{"compound": "Au₄Ag(001) surface", "space_group": "C2/m", "system": "6.1 Å slab", "method": "PET-MAD-S 1.6 (machine-learned potential)", "surface energy γ [J/m²]": 1.0}
{"compound": "InN", "space_group": "F-43m", "system": "(110) surface, 12.5 Å film", "method": "DFT-PBE", "surface energy γ [J/m²]": 1.3}
{"compound": "ordered Mg₀.₅Zn₀.₅O(110) surface", "space_group": "P4/mmm", "system": "6.4 Å slab", "method": "SevenNet-0 (machine-learned potential)", "surface energy γ [J/m²]": 0.7}
{"compound": "ordered MgTe₀.₂₅Se₀.₇₅(112̄0) surface", "space_group": "R3m", "system": "6.5 Å slab", "method": "SCAN", "remark": "doubtful: it includes the strain energy of another functional's geometry", "surface energy γ [J/m²]": 0.5}
{"compound": "Li₃PS₂Se₂(110) surface", "space_group": "Fmm2", "system": "14.4 Å slab", "method": "DFT-PBE", "surface energy γ [J/m²]": 0.3}
{"compound": "SrPd₂As₂(100) surface", "space_group": "P4/nmm", "system": "4.5 Å slab", "method": "DFT-PBE", "surface energy γ [J/m²]": 0.7}
{"compound": "TiWO₅(100) surface", "space_group": "Pmn2₁", "system": "7.6 Å slab", "method": "DFT-r2SCAN", "remark": "doubtful: it includes the strain energy of another functional's geometry", "surface energy γ [J/m²]": 0.6}
{"compound": "W₂Mo(110) surface", "space_group": "Cmme", "system": "6.4 Å slab", "method": "DFT (LDA)", "surface energy γ [J/m²]": 3.8}
{"compound": "PtAgCu₃(112̄0) surface", "space_group": "R3m", "system": "8.2 Å slab", "method": "AM05", "remark": "doubtful: it includes the strain energy of another functional's geometry", "surface energy γ [J/m²]": 1.9}
{"compound": "tetragonal SrTiO3", "space_group": "I4/mcm", "system": "(100) surface, 11.1 Å film", "method": "DFT-PBEsol", "remark": "doubtful: it includes the strain energy of another functional's geometry", "surface energy γ [J/m²]": 1.0}
{"compound": "antifluorite Mg₂Si(110) surface", "system": "4.5 Å slab", "method": "PET-OMAD-S (machine-learned potential)", "surface energy γ [J/m²]": 0.8}
{"compound": "ordered Ge₀.₅Si₀.₅O₂(010) surface", "space_group": "P2₁/c", "system": "8.6 Å slab", "method": "PBE+D3(BJ)", "remark": "doubtful: it includes the strain energy of another functional's geometry", "surface energy γ [J/m²]": 1.3}
{"compound": "TaAg(001) surface", "space_group": "P4/nmm", "system": "18.1 Å slab", "method": "PET-MAD-S 1.6 (machine-learned potential)", "surface energy γ [J/m²]": 4.5}
{"compound": "RuNi(100) surface", "space_group": "C2/m", "system": "4.2 Å slab", "method": "DFT-PBE", "remark": "doubtful: it includes the strain energy of another functional's geometry", "surface energy γ [J/m²]": 2.5}
{"compound": "MgGeN₂(112̄0) surface", "space_group": "P3m1", "system": "9.6 Å slab", "method": "SevenNet-l3i5+D3(BJ) (machine-learned potential)", "surface energy γ [J/m²]": 1.4}
{"compound": "NbSiC2", "space_group": "P63mc", "system": "(10-10) surface, 11.1 Å film", "method": "DFT-PBEsol", "surface energy γ [J/m²]": 1.7}